First-principles data

## theta-Al2Cu, neutral copper vacancy (V_Cu), 24-atom supercell, Al-rich conditions
r2SCAN results
E_f: 0.68 eV